With LDA, we obtain for NaMgAsO$_{4}$ (I$\bar{4}$) an electron effective mass of 0.47 mₑ.
Calculations on ZnHfN$_{2}$ (I4$_{1}$/amd) with PBEsol yield an electron effective mass of 0.39 mₑ.
With HSE06, we obtain for Ag2Ga2S3Te (C2) an electron effective mass of 0.16 mₑ.
Calculations on RbK3Br4F4 (Amm2) with optB88-vdW yield an electron effective mass of 1.17 mₑ.